First-principles data

## Pd3Se4 in Fd-3m
DFT (r2SCAN) results
density ρ: 7.19 g cm⁻³
formation energy ΔE$_{cp}$ relative to the most competing phases: 36 meV per atom
E$_{coh}$: 3.53 eV atom⁻¹
density of states at the Fermi energy: 0.46 per eV per atom

## B2 Co2 La1(001) in I4/mmm, tetragonal
RPBE results
nitrogen adsorption energy calculated with the RPBE functional: -1.32 eV

## Ca2 Hf1 O6 Si1 in P2$_{1}$/c, monoclinic
DFT (r2SCAN) results
net magnetization: 0.00 μB per atom

## F5 Li1 Pt1 Rb2 in P4/mmm, tetragonal
G0W0 from r²SCAN results
theoretical G₀W₀ quasiparticle band gap: 6.18 eV

## Cl6 Lu1 Y1 in Fdd2, orthorhombic
DFT (r2SCAN) results
V/N: 31.6 Å3/atom

## Pt12 Y1 Zn3 in Im$\bar{3}$m, cubic
DFT (r2SCAN) results
incompressibility: 218 GPa

## Cu3 O6 Sn1 Tl2 in P$\bar{3}$m1, trigonal
r²SCAN+U+rVV10 results
incompressibility: 49 GPa

## Al2 Cr1 Se4 in C2/m, monoclinic
r²SCAN+rVV10 results
net magnetization: 0.00 μB per atom